Calculated properties

crystal  space group  case  functional  remark  highest zone-center phonon frequency [cm-1]
tetragonal Rb2In2PbSn  #99  +1.8% shear strain between [001] and [110]  HSE06  without LO-TO splitting  138